the gas-phase protolysis Rh(acac)(cod) + HN(CH3)2 → Rh(N(CH3)2)(cod) + Hacac, Hacac: acetylacetone (enol), acac: acetylacetonate, cod: 1,5-cyclooctadiene by collision-limit rate theory on r2SCAN-D4//ωB97X-D3(BJ) (remark: the same calculation in ωB97M-V missed its lab check on rates; no saddle was found, and the real rate may be far lower) → upper limit to log₁₀ k at 100 °C (high-pressure limit, k in cm³ molecule⁻¹ s⁻¹) -29.2, upper limit to log₁₀ k at 200 °C (high-pressure limit, k in cm³ molecule⁻¹ s⁻¹) -24.7, upper limit to log₁₀ k at 300 °C (high-pressure limit, k in cm³ molecule⁻¹ s⁻¹) -21.8, upper limit to log₁₀ k at 400 °C (high-pressure limit, k in cm³ molecule⁻¹ s⁻¹) -19.7
exchange reaction Zr(CH3)3Cl(g) + Al(CH3)3(g) → Zr(CH3)4(g) + Al(CH3)2Cl(g) by collision-limit rate theory on CCSD(T)//ωB97X-D3(BJ) (remark: not checked against measurements; no saddle was found, and the real rate may be far lower) → upper limit to log₁₀ k at 100 °C (high-pressure limit, k in cm³ molecule⁻¹ s⁻¹) -15.1, upper limit to log₁₀ k at 200 °C (high-pressure limit, k in cm³ molecule⁻¹ s⁻¹) -13.8, upper limit to log₁₀ k at 300 °C (high-pressure limit, k in cm³ molecule⁻¹ s⁻¹) -12.8, upper limit to log₁₀ k at 400 °C (high-pressure limit, k in cm³ molecule⁻¹ s⁻¹) -12.2
gas-phase ZnCl2 + (CH3)3CNH2 ⟶ Zn((CH3)3CNH)Cl + HCl by collision-limit rate theory on r2SCAN-D4//ωB97X-D3(BJ) (remark: the same calculation in ωB97M-V missed its lab check on rates; no saddle was found, and the real rate may be far lower) → upper limit to log₁₀ k at 100 °C (high-pressure limit, k in cm³ molecule⁻¹ s⁻¹) -23.0, upper limit to log₁₀ k at 200 °C (high-pressure limit, k in cm³ molecule⁻¹ s⁻¹) -20.1, upper limit to log₁₀ k at 300 °C (high-pressure limit, k in cm³ molecule⁻¹ s⁻¹) -18.1, upper limit to log₁₀ k at 400 °C (high-pressure limit, k in cm³ molecule⁻¹ s⁻¹) -16.8
exchange reaction TaH(CH3)3Cl(g) + AlH3(g) → TaH2(CH3)3(g) + AlH2Cl(g) by collision-limit rate theory on ωB97M-V//ωB97X-D3(BJ) (remark: not checked against measurements; no saddle was found, and the real rate may be far lower; the pair may be trapped as a complex) → upper limit to log₁₀ k at 100 °C (high-pressure limit, k in cm³ molecule⁻¹ s⁻¹) -10.0, upper limit to log₁₀ k at 200 °C (high-pressure limit, k in cm³ molecule⁻¹ s⁻¹) -9.7, upper limit to log₁₀ k at 300 °C (high-pressure limit, k in cm³ molecule⁻¹ s⁻¹) -9.5, upper limit to log₁₀ k at 400 °C (high-pressure limit, k in cm³ molecule⁻¹ s⁻¹) -9.4
exchange reaction Hf(CH3)F3(g) + Al(CH3)3(g) → Hf(CH3)2F2(g) + Al(CH3)2F(g) by collision-limit rate theory on PBE0-D3(BJ)//ωB97X-D3(BJ) (remark: not checked against measurements; no saddle was found, and the real rate may be far lower; the pair may be trapped as a complex) → upper limit to log₁₀ k at 100 °C (high-pressure limit, k in cm³ molecule⁻¹ s⁻¹) -12.1, upper limit to log₁₀ k at 200 °C (high-pressure limit, k in cm³ molecule⁻¹ s⁻¹) -11.3, upper limit to log₁₀ k at 300 °C (high-pressure limit, k in cm³ molecule⁻¹ s⁻¹) -10.8, upper limit to log₁₀ k at 400 °C (high-pressure limit, k in cm³ molecule⁻¹ s⁻¹) -10.5
exchange reaction MoH(O)2Cl(g) + BH3(g) → MoH2(O)2(g) + BH2Cl(g) by collision-limit rate theory on r2SCAN-D4//ωB97X-D3(BJ) (remark: not checked against measurements; no saddle was found, and the real rate may be far lower; the pair may be trapped as a complex) → upper limit to log₁₀ k at 100 °C (high-pressure limit, k in cm³ molecule⁻¹ s⁻¹) -17.0, upper limit to log₁₀ k at 200 °C (high-pressure limit, k in cm³ molecule⁻¹ s⁻¹) -15.3, upper limit to log₁₀ k at 300 °C (high-pressure limit, k in cm³ molecule⁻¹ s⁻¹) -14.2, upper limit to log₁₀ k at 400 °C (high-pressure limit, k in cm³ molecule⁻¹ s⁻¹) -13.4
exchange reaction TiH2I2(g) + SiH4(g) → TiH3I(g) + SiH3I(g) by collision-limit rate theory on PW6B95-D3(BJ)//ωB97X-D3(BJ) (remark: not checked against measurements; no saddle was found, and the real rate may be far lower; the pair may lose H2 instead) → upper limit to log₁₀ k at 100 °C (high-pressure limit, k in cm³ molecule⁻¹ s⁻¹) -26.3, upper limit to log₁₀ k at 200 °C (high-pressure limit, k in cm³ molecule⁻¹ s⁻¹) -22.5, upper limit to log₁₀ k at 300 °C (high-pressure limit, k in cm³ molecule⁻¹ s⁻¹) -20.0, upper limit to log₁₀ k at 400 °C (high-pressure limit, k in cm³ molecule⁻¹ s⁻¹) -18.3
Hf(NH2)3I + NH3 → Hf(NH2)4 + HI (gas-phase protonolysis) by collision-limit rate theory on PBE0-D3(BJ)//ωB97X-D3(BJ) (remark: the same calculation in ωB97M-V missed its lab check on rates; no saddle was found, and the real rate may be far lower) → upper limit to log₁₀ k at 100 °C (high-pressure limit, k in cm³ molecule⁻¹ s⁻¹) -23.8, upper limit to log₁₀ k at 200 °C (high-pressure limit, k in cm³ molecule⁻¹ s⁻¹) -20.6, upper limit to log₁₀ k at 300 °C (high-pressure limit, k in cm³ molecule⁻¹ s⁻¹) -18.5, upper limit to log₁₀ k at 400 °C (high-pressure limit, k in cm³ molecule⁻¹ s⁻¹) -17.0